Simulation summary

- amorphous InGaZnO4 (cooled at 270 K/ps), O atom (bonded to 2 In, 1 Ga and 1 Zn; 2.85 Å from the defect) at an O vacancy (charge +2; the missing O was bonded to 2 In and 1 Ga; nearest metals Ga at 1.9 Å, In at 2.4 Å, In at 2.6 Å, Ga at 3.5 Å and Ga at 3.5 Å): DFT (r2SCAN) (remark: not checked against measurements; a learned potential made the glass; without the cell's charged background, about 0.2 eV higher per unit of positive charge; with the core hole its sign may differ) O 1s binding energy shift without final-state effects, relative to the O average in the defect-free film 0.64 eV, initial-state contribution to the O 1s binding energy shift, referenced to the same atom with no defect present 0.21 eV